First-principles data

Within r²SCAN+rVV10, KAg3VTe4 (space group R3m) is found to have a volume per atom of 31.1 Å³/atom.